According to LAK with a full core hole on r²SCAN geometries, an O atom (neighbours Zn at 1.98 Å (which has 4 O), In at 2.08 Å (5 O), In at 2.15 Å (6 O)) in amorphous In-Zn mixed oxide with a molar In-to-Zn ratio of 5:1 (defect-free, quenched sample 3, 1 eV broadening, energy scale calibrated to ZnO's measured peak) (remark: not checked against measurements; a learned potential made the glass) has a peak cross-section of the O K-edge absorption (1st of 3 peaks) of 0.94 Mb, a peak cross-section of the O K-edge absorption (2nd of 3 peaks) of 0.70 Mb and a peak cross-section of the O K-edge absorption (3rd of 3 peaks) of 0.40 Mb.
According to r²SCAN with a full core hole, an O atom (neighbours Zn at 1.95 Å (which has 4 O), In at 2.12 Å (6 O), In at 2.22 Å (6 O), Zn at 2.26 Å (6 O)) in a-InGaZnO (In:Ga:Zn = 2:1:3) (defect-free, quenched sample 3, 1 eV broadening, energy scale calibrated to ZnO's measured peak) (remark: not checked against measurements; a learned potential made the glass) has a peak cross-section of the O K-edge absorption (1st of 3 peaks) of 0.99 Mb, a peak cross-section of the O K-edge absorption (2nd of 3 peaks) of 0.74 Mb and a peak cross-section of the O K-edge absorption (3rd of 3 peaks) of 0.35 Mb.
At the r²SCAN with a full core hole level, an O atom (neighbours Ga at 1.84 Å (which has 5 O), In at 2.06 Å (7 O), In at 2.13 Å (6 O)) in amorphous In-Ga mixed oxide with a molar In-to-Ga ratio of 2:1 (defect-free, quenched sample 2, 1 eV broadening, energy scale calibrated to ZnO's measured peak) (remark: not checked against measurements; a learned potential made the glass) shows a peak cross-section of the O K-edge absorption (1st of 4 peaks) of 0.87 Mb, a peak cross-section of the O K-edge absorption (2nd of 4 peaks) of 0.74 Mb, a peak cross-section of the O K-edge absorption (3rd of 4 peaks) of 0.72 Mb and a peak cross-section of the O K-edge absorption (4th of 4 peaks) of 0.44 Mb.
According to r²SCAN with half a core hole, an O atom (neighbours Ga at 1.91 Å (which has 5 O), In at 2.03 Å (5 O), In at 2.15 Å (7 O), In at 2.51 Å (6 O)) in underdense amorphous InGaZnO₄ of density 5.24 g/cm³ (defect-free, quenched sample 2, 1 eV broadening, energy scale calibrated to ZnO's measured peak) (remark: not checked against measurements; a learned potential made the glass) has a peak cross-section of the O K-edge absorption (1st of 4 peaks) of 1.11 Mb, a peak cross-section of the O K-edge absorption (2nd of 4 peaks) of 0.91 Mb, a peak cross-section of the O K-edge absorption (3rd of 4 peaks) of 0.84 Mb and a peak cross-section of the O K-edge absorption (4th of 4 peaks) of 0.53 Mb.
According to LAK with a full core hole on r²SCAN geometries, an O atom (neighbours Ga at 1.81 Å (which has 4 O), Ga at 1.82 Å (4 O), Ga at 1.92 Å (3 O); 3.01 Å from the defect) at an O vacancy (charge 0; the missing O was bonded to 3 Ga; nearest metals Ga at 1.6 Å, Ga at 1.6 Å, Ga at 2.7 Å, Ga at 3.1 Å and Ga at 3.6 Å) in amorphous Ga2O3 (1 eV broadening, energy scale calibrated to ZnO's measured peak) (remark: not checked against measurements; a learned potential made the glass) has a peak cross-section of the O K-edge absorption (1st of 2 peaks) of 1.36 Mb and a peak cross-section of the O K-edge absorption (2nd of 2 peaks) of 0.36 Mb.
At the r²SCAN with a full core hole level, an O atom (of a hydroxyl; neighbours Zn at 1.92 Å (which has 4 O), Zn at 2.11 Å (4 O), Zn at 2.21 Å (4 O); H at 0.976 Å; 0.98 Å from the defect) at interstitial H (charge +1; as a hydroxyl; nearest metals Zn at 2.4 Å, Zn at 2.4 Å, Zn at 2.4 Å, Zn at 2.7 Å and Ga at 2.7 Å) in amorphous Ga-Zn mixed oxide with a molar Ga-to-Zn ratio of 1:1 (1 eV broadening, energy scale calibrated to ZnO's measured peak) (remark: not checked against measurements; a learned potential made the glass) shows a peak cross-section of the O K-edge absorption (1st of 2 peaks) of 1.55 Mb and a peak cross-section of the O K-edge absorption (2nd of 2 peaks) of 0.95 Mb.
According to r²SCAN with half a core hole, an O atom (of a hydroxyl; neighbours Zn at 2.01 Å (which has 4 O), Zn at 2.03 Å (4 O), Zn at 2.07 Å (4 O); H at 0.968 Å; 0.97 Å from the defect) at interstitial H (charge +1; as a hydroxyl; nearest metals Zn at 2.3 Å, Zn at 2.5 Å, Zn at 2.5 Å, Zn at 2.6 Å and Zn at 2.7 Å) in amorphous Ga-Zn mixed oxide with a molar Ga-to-Zn ratio of 1:5 (1 eV broadening, energy scale calibrated to ZnO's measured peak) (remark: not checked against measurements; a learned potential made the glass) has a peak cross-section of the O K-edge absorption (the only peak) of 1.30 Mb.
At the LAK with a full core hole on r²SCAN geometries level, an O atom (neighbours Zn at 2.01 Å (which has 4 O), Zn at 2.04 Å (5 O), In at 2.16 Å (6 O), In at 2.17 Å (5 O)) in amorphous In-Zn mixed oxide with a molar In-to-Zn ratio of 1:2 (defect-free, quenched sample 6, 1 eV broadening, energy scale calibrated to ZnO's measured peak) (remark: not checked against measurements; a learned potential made the glass) shows a peak cross-section of the O K-edge absorption (1st of 2 peaks) of 0.83 Mb and a peak cross-section of the O K-edge absorption (2nd of 2 peaks) of 0.89 Mb.
At the r²SCAN with a full core hole level, an O atom (neighbours Ga at 1.84 Å (which has 4 O), Ga at 1.85 Å (4 O), Ga at 2.02 Å (4 O)) in amorphous Ga-Zn mixed oxide with a molar Ga-to-Zn ratio of 5:1 (defect-free, quenched sample 5, 1 eV broadening, energy scale calibrated to ZnO's measured peak) (remark: not checked against measurements; a learned potential made the glass) shows a peak cross-section of the O K-edge absorption (1st of 3 peaks) of 1.13 Mb, a peak cross-section of the O K-edge absorption (2nd of 3 peaks) of 1.12 Mb and a peak cross-section of the O K-edge absorption (3rd of 3 peaks) of 0.36 Mb.
According to LAK with a full core hole on r²SCAN geometries, an O atom (neighbours Zn at 1.98 Å (which has 5 O), In at 2.14 Å (6 O), In at 2.22 Å (4 O), In at 2.35 Å (6 O); 3.53 Å from the defect) at an O vacancy (charge 0; the missing O was bonded to 1 In, 1 Ga and 1 Zn; nearest metals In at 1.8 Å, Ga at 2.0 Å, Zn at 2.2 Å, In at 3.3 Å and In at 3.5 Å) in a-InGaZnO (In:Ga:Zn = 2:3:1) (1 eV broadening, energy scale calibrated to ZnO's measured peak) (remark: not checked against measurements; a learned potential made the glass; includes a lasting rearrangement of the glass) has a peak cross-section of the O K-edge absorption (1st of 2 peaks) of 1.19 Mb and a peak cross-section of the O K-edge absorption (2nd of 2 peaks) of 0.63 Mb.
According to r²SCAN with a full core hole, an O atom (of a hydroxyl; neighbours Zn at 1.97 Å (which has 4 O), Zn at 2.09 Å (4 O), Zn at 2.22 Å (5 O); H at 0.993 Å; 0.99 Å from the defect) at interstitial H (charge +1; as a hydroxyl; nearest metals Zn at 2.3 Å, Zn at 2.4 Å, Zn at 2.5 Å, Zn at 2.5 Å and Zn at 2.8 Å) in amorphous In-Zn mixed oxide with a molar In-to-Zn ratio of 1:5 (1 eV broadening, energy scale calibrated to ZnO's measured peak) (remark: not checked against measurements; a learned potential made the glass) has a peak cross-section of the O K-edge absorption (1st of 2 peaks) of 0.92 Mb and a peak cross-section of the O K-edge absorption (2nd of 2 peaks) of 1.37 Mb.
According to r²SCAN with a full core hole, an O atom (of a hydroxyl; neighbours Ga at 1.86 Å (which has 5 O), In at 2.26 Å (6 O); H at 0.982 Å; 0.98 Å from the defect) at interstitial H (charge +1; as a hydroxyl; nearest metals Ga at 2.3 Å, Ga at 2.5 Å, Ga at 2.7 Å, In at 2.9 Å and In at 3.1 Å) in amorphous In-Ga mixed oxide with a molar In-to-Ga ratio of 1:5 (1 eV broadening, energy scale calibrated to ZnO's measured peak) (remark: not checked against measurements; a learned potential made the glass) has a peak cross-section of the O K-edge absorption (1st of 2 peaks) of 1.06 Mb and a peak cross-section of the O K-edge absorption (2nd of 2 peaks) of 1.07 Mb.
According to r²SCAN with half a core hole, an O atom (neighbours In at 2.09 Å (which has 5 O), In at 2.21 Å (6 O), In at 2.27 Å (6 O), In at 2.28 Å (6 O)) in a-InGaZnO (In:Ga:Zn = 4:2:3) (defect-free, quenched sample 5, 1 eV broadening, energy scale calibrated to ZnO's measured peak) (remark: not checked against measurements; a learned potential made the glass) has a peak cross-section of the O K-edge absorption (1st of 4 peaks) of 0.76 Mb, a peak cross-section of the O K-edge absorption (2nd of 4 peaks) of 0.86 Mb, a peak cross-section of the O K-edge absorption (3rd of 4 peaks) of 1.01 Mb and a peak cross-section of the O K-edge absorption (4th of 4 peaks) of 0.41 Mb.
According to LAK with a full core hole on r²SCAN geometries, an O atom (neighbours Ga at 1.85 Å (which has 4 O), Ga at 1.87 Å (4 O), Ga at 1.97 Å (5 O)) (the higher in binding energy of 2 such) in amorphous Ga-Zn mixed oxide with a molar Ga-to-Zn ratio of 2:1 (defect-free, quenched sample 3, 1 eV broadening, energy scale calibrated to ZnO's measured peak) (remark: not checked against measurements; a learned potential made the glass) has a peak cross-section of the O K-edge absorption (1st of 2 peaks) of 1.34 Mb and a peak cross-section of the O K-edge absorption (2nd of 2 peaks) of 0.98 Mb.
At the r²SCAN with half a core hole level, an O atom (neighbours Ga at 1.90 Å (which has 5 O), Zn at 1.97 Å (4 O), In at 2.19 Å (6 O), In at 2.23 Å (6 O)) in a-InGaZnO (In:Ga:Zn = 3:2:1) (defect-free, quenched sample 8, 1 eV broadening, energy scale calibrated to ZnO's measured peak) (remark: not checked against measurements; a learned potential made the glass) shows a peak cross-section of the O K-edge absorption (1st of 3 peaks) of 1.25 Mb, a peak cross-section of the O K-edge absorption (2nd of 3 peaks) of 1.14 Mb and a peak cross-section of the O K-edge absorption (3rd of 3 peaks) of 0.86 Mb.
At the LAK with a full core hole on r²SCAN geometries level, an O atom (neighbours Ga at 1.90 Å (which has 4 O), Ga at 1.93 Å (4 O), Ga at 1.94 Å (5 O)) in a-InGaZnO (In:Ga:Zn = 1:4:1) (defect-free, quenched sample 7, 1 eV broadening, energy scale calibrated to ZnO's measured peak) (remark: not checked against measurements; a learned potential made the glass) shows a peak cross-section of the O K-edge absorption (1st of 3 peaks) of 1.26 Mb, a peak cross-section of the O K-edge absorption (2nd of 3 peaks) of 0.97 Mb and a peak cross-section of the O K-edge absorption (3rd of 3 peaks) of 0.55 Mb.
At the r²SCAN with a full core hole level, an O atom (neighbours Ga at 1.76 Å (which has 4 O), Ga at 1.77 Å (4 O)) in amorphous In-Ga mixed oxide with a molar In-to-Ga ratio of 1:2 (defect-free, quenched sample 7, 1 eV broadening, energy scale calibrated to ZnO's measured peak) (remark: not checked against measurements; a learned potential made the glass) shows a peak cross-section of the O K-edge absorption (1st of 3 peaks) of 0.95 Mb, a peak cross-section of the O K-edge absorption (2nd of 3 peaks) of 0.51 Mb and a peak cross-section of the O K-edge absorption (3rd of 3 peaks) of 0.39 Mb.